Cu3AsS4 (P-43m) by r2SCAN meta-GGA -> DOS near E_F (about ±0.4 eV) 0.354 states/eV per atom
Mg3PtPd2 (P4/mmm), Li(Pd), Li doping level: 5.56% by HSE06 hybrid DFT -> DOS near E_F (about ±0.4 eV) 0.224 states/eV per atom
alpha-Ta2C (P-3m1) by HSE12s -> DOS near E_F (about ±0.4 eV) 0.211 states/eV per atom
Y2NiSi3 (P6/mmm), neutral B interstitial, 24-atom cell by r2SCAN meta-GGA -> DOS near E_F (about ±0.4 eV) 0.330 states/eV per atom
Y8P3S4 (C2/m) by HSE12s -> DOS near E_F (about ±0.4 eV) 0.320 states/eV per atom
Zr8C2SO (C2/m) by r2SCAN meta-GGA -> DOS near E_F (about ±0.4 eV) 0.690 states/eV per atom, excess enthalpy over a mechanical mixture of P2/m Zr4CO and P2/m Zr4CS 32.22 meV atom⁻¹
HfZr2Ti2N5 (I4mm), neutral Ti-on-Zr antisite (site 2 of 2), 50-atom cell by OFR2 -> DOS near E_F (about ±0.4 eV) 0.410 states/eV per atom
Sc4Ge2N (I4/mmm), S(N), substitution level 1/5 by HSE06 hybrid DFT -> DOS near E_F (about ±0.4 eV) 0.536 states/eV per atom